{"compound": "ordered InSe0.5S0.5(100) surface", "space_group": "P2/m", "system": "18.5 Å film", "method": "HSE03+SOC", "remark": "doubtful: it includes the strain energy of another functional's geometry", "surface energy [J/m2]": 0.73}
{"compound": "Li2HCl", "space_group": "R-3m", "system": "(11-20) surface, 8.3 Å film", "method": "r²SCAN+D3(BJ)", "remark": "doubtful: it includes the strain energy of another functional's geometry", "surface energy [J/m2]": 0.49}